Formula	Space group	Method	Remark	Result
Au1 Ge1 Sr1 Zn2	I4mm, #107	r²SCAN	-	modulus of rigidity 34 GPa; Young modulus 89 GPa
Mg6TiO8	Fm-3m	derived from the RPA on the volume (on r2SCAN's orbitals)	-	density calculated in the random-phase approximation 3.557 g/cm³
Ag1 Mg1 Zr2	P4mm, #99	r²SCAN	the crystal is unstable	negative of the reaction energy for H2 uptake 1.98 eV per molecule
Ge1 O8 Ti3	C222, #21	r²SCAN	-	modulus of rigidity 69 GPa; Young modulus 185 GPa
Hf1 N4 Zr2	I-42d, #122	r²SCAN	-	enthalpy of formation -1.76 eV per atom
BaAu3Ge	P4/nmm	r²SCAN	-	theoretical density 11.32 g/cm³; energy above the lowest-energy combination of other phases -42 meV/atom; E_coh 3.82 eV per atom; electronic DOS g(E_F) 0.49 per eV per atom
Co8 H1	P-3m1, #164	PBEsol+DMFT at 600 K with a fixed double counting	-	magnetic-ion character at the poorer band edge in DMFT, set to 0 if gapless or if a wide band determines the gap 0.00 %; DMFT lasting moment m averaged over the Co sites 0.69 μ_B
Cs2O	R-3m	HSE	-	total magnetic moment per atom 0.00 μB per atom